Computed values

CH3CH2CHCH2* → CH3CHCHCH2* + H* on Rh(100) was studied in harmonic transition-state theory on RPBE//rev-vdW-DF2, where its log10 of the forward rate constant in s⁻¹ (200 °C) equals 11.3, its log10 of the forward rate constant in s⁻¹ (300 °C) equals 11.5, its log10 of the forward rate constant in s⁻¹ (400 °C) equals 11.8, its log10 of the backward rate constant in s⁻¹ (300 °C, per site at unit coverages) equals 7.4 and its log10 of the reaction probability per collision from the gas (300 °C) equals -3.0. the reaction MoO2F2* + B* → MoO2F* + BF* on Mo(110) precovered with 23.2 B per nm² (1.12 nm² cell) was studied in harmonic transition-state theory on RPBE//rev-vdW-DF2 (remark: may be too fast, as any rise to the separated fragments isn't counted), where its log10 of the forward rate constant in s⁻¹ (200 °C, per site at unit coverages) equals -0.2, its log10 of the forward rate constant in s⁻¹ (300 °C, per site at unit coverages) equals 2.0 and its log10 of the forward rate constant in s⁻¹ (400 °C, per site at unit coverages) equals 3.6. Within harmonic transition-state theory on rev-vdW-DF2, the reaction HCOOH* → HCO* + OH* on Ru(10-15) precovered with 8.9 CO per nm² (1.35 nm² cell) (remark: this method missed its lab check on clean surfaces' barriers; the layer rearranges into a higher form than its reference, and a lower one may exist; the barrier may be too high, as the path starts above the reactants' lowest state; the search may have missed a lower arrangement of the layer) is found to have a log10 of the forward rate constant in s⁻¹ (200 °C) of 1.2, a log10 of the forward rate constant in s⁻¹ (300 °C) of 3.1, a log10 of the forward rate constant in s⁻¹ (400 °C) of 4.4 and a log10 of the backward rate constant in s⁻¹ (300 °C, per site at unit coverages) of 0.0.